DFT results

We ran r²SCAN on interstitial C at the (111) twin boundary in MnP-type NiSi (one solute atom per 1.14 nm²) (remark: not checked against measurements) and found that its energy of the solute at its most stable segregation site minus that at an interstitial site in bulk NiSi is -1.70 eV. When interstitial C at the coincidence interface of Pnma NiSi(010) with two sheets of graphene (most stable interstitial site, one solute atom per 1.13 nm², matched at 4:21 surface cells, rotated by 12.6°, graphene strained by 2.4% and 1%) is calculated with r2SCAN+rVV10 (remark: not checked against measurements; an idealized interface, with no sites tried inside the graphene), the ΔE_seg (bulk interstitial reference in NiSi, negative = segregation favored) is -2.59 eV.